formula & case & functional & remark & length of the shortest silicon–oxygen bond [Å] & length of the longest silicon–oxygen bond [Å] & Si–C bond length [Å] & vertical distance above the highest heavy atom of the adsorbate-free surface [Å] \\
\hline
Al2O3 (amorphous, 7.2 surface OH per nm²) & Si atom (bonded to 3 O and C) of intact adsorbed SiPh(OMe)3, adsorbed at an areal density of 0.45/nm² & r²SCAN+rVV10 & one small patch, and a learned potential made the glass; the surface is metastable, as it has a lower form & 1.62 & 1.70 & 1.84 & 0.9 \\